{"compound": "H-decorated O vacancy near the interface of Al₂O₃ with 4H-SiC(0001)", "system": "0.8 Å into the amorphous Al₂O₃ from interface 1, the Si face (0001) of 4H-SiC against Al₂O₃", "method": "TASK", "remark": "one site in one model; one charge is only metastable; the passivant doesn't stay bonded at the defect; the same calculation in HSE06 missed its lab check", "ε(+2/+1) − E_VBM, 4H-SiC [eV]": -1.23}
{"compound": "C on Si's site near the interface of nitrided SiO2 on the polar faces of 4H-SiC", "system": "0.9 Å into the amorphous SiO2 from interface 2, the C face, (000-1), of 4H-SiC against nitrided SiO2, at a site bonded to 1 C + 3 O", "method": "TASK", "remark": "one site in one model; a metastable level in HSE06; includes a wider rearrangement of the stack; its depth differs with its charge; the same calculation in HSE06 missed its lab check", "ε(-1/-2) − E_VBM, 4H-SiC [eV]": 1.55}